First-principles data

DFT (r2SCAN) run on chalcopyrite copper aluminum diselenide finished: optical dielectric constant calculated with r2SCAN = 6.95; vs observed: electronic permittivity = 6.3 (298 K, from refractive index squared)
DFT (r2SCAN) run on MgBeSi2P4 (I-4) finished: optical dielectric constant calculated with r2SCAN = 8.33
DFT (r2SCAN) run on ordered CuInSe1.5S0.5 (C2) finished: optical dielectric constant calculated with r2SCAN = 11.80
DFT (r2SCAN) run on PaCaLiF8 (I-4) finished: optical dielectric constant calculated with r2SCAN = 2.34
DFT (r2SCAN) run on TeBr (C2/m) finished: optical dielectric constant calculated with r2SCAN = 9.77
DFT (r2SCAN) run on MgCu2SiSeS3 (Cm) finished: optical dielectric constant calculated with r2SCAN = 6.34
DFT (r2SCAN) run on SrTlF5 (C2/c) finished: optical dielectric constant calculated with r2SCAN = 2.78
DFT (r2SCAN) run on In2GeTe (I-42d) finished: optical dielectric constant calculated with r2SCAN = 14.20
DFT (r2SCAN) run on SnRb2O2 (P-1) finished: optical dielectric constant calculated with r2SCAN = 3.47
DFT (r2SCAN) run on lithium magnesium germanate (Pc) finished: optical dielectric constant calculated with r2SCAN = 2.79
DFT (r2SCAN) run on As2S5 (Fdd2) finished: optical dielectric constant calculated with r2SCAN = 5.39
DFT (r2SCAN) run on Sr2BN2Br (R-3m) finished: optical dielectric constant calculated with r2SCAN = 3.37
DFT (r2SCAN) run on Cu2HgSiTeS3 (Cm) finished: optical dielectric constant calculated with r2SCAN = 9.55
DFT (r2SCAN) run on antimony phosphate (P21/m) finished: optical dielectric constant calculated with r2SCAN = 3.48
DFT (r2SCAN) run on SnAl2MgN4 (I-42m) finished: optical dielectric constant calculated with r2SCAN = 4.90
DFT (r2SCAN) run on ordered CdGe0.5Si0.5P2 (I-4) finished: optical dielectric constant calculated with r2SCAN = 10.15